Simulation summary

Q: What does PBEsol ΔSCF on r²SCAN+rVV10 geometries give for an F atom (bonded to Ge of the surface; one of 2 alike) of the adsorbed product of the step WF5* → WF4* + F* (earlier: WF6 dissociates at its bond to F) on pristine p(2×2)-reconstructed Ge(100) with buckled dimers (coverage 0.78 per nm²) (remark: its lab check passed, but had no case like this; the product may have lower forms; less sure, as electrons probably drifted into a level that the hole pulls down)?
A: The core-level F 1s binding energy (from the vacuum level of the adsorbate-free surface, calibrated to one measured line) is 688.55 eV.

Q: What does HSE06 ΔSCF on r²SCAN+rVV10 geometries give for a surface F atom (bonded to Al; level with the adsorbate-free surface's top heavy atom; one of 3 alike) beside intact adsorbed ZrCl4 on F/AlN(0001) at θ = 0.75 F per surface Al (coverage 1.00 per nm²) (remark: its lab check passed, but had no case like this; the slab has an unscreened polarization field; the slab's own field lowers the top's lines by roughly 0.55 eV against the substrate's; a bond of the surface opens)?
A: The core-level F 1s binding energy (from the vacuum level of the adsorbate-free surface, calibrated to one measured line) is 690.11 eV.

Q: What does r²SCAN ΔSCF on r²SCAN+rVV10 geometries give for an F atom (bonded to Mo; one of 3 alike) of intact adsorbed MoF6 on pristine hexagonal La2O3(0001) (coverage 0.83 per nm²) (remark: its lab check passed, but had no case like this; partly dissociated, with a bond stretched by over 18%; at best metastable, as a reacted form is lower; a bond of the surface opens; a little less sure, as it converged slowly)?
A: The core-level F 1s binding energy (from the vacuum level of the adsorbate-free surface, calibrated to one measured line) is 689.39 eV.

Task: estimate the HSE06 ΔSCF on r²SCAN+rVV10 geometries result for an F atom (bonded to Mo, and to Hf of the surface; one of 2 alike) of intact adsorbed MoF6 on bare monoclinic HfO2(001) (coverage 0.95 per nm²) (remark: its lab check passed, but had no case like this; the surface is metastable, as it has a lower form; partly dissociated, with a bond stretched by over 18%; at best metastable, as a reacted form is lower; a bond of the surface opens).
Answer: core-level F 1s binding energy (from the vacuum level of the adsorbate-free surface, calibrated to one measured line) 690.98 eV